compound, symmetry, case, theory, remark, result
Hf2MoIr, Fm-3m, (311) surface, the study of adsorption in HSE06 (starting from r²SCAN's structures), -, hybrid-DFT (HSE06) adsorption energy for *H -1.087 eV
InSbTe3, R3m, -, HSE, without spin-orbit coupling, calculated band gap 0.12 eV
K2ZnSe2, Ibam, "neutral Se monovacancy (V_Se), in the selenium-rich limit", r²SCAN+rVV10, -, formation energy E_f 3.63 eV
SrPdCu, Imma, -, r²SCAN, -, heat of formation -0.36 eV atom⁻¹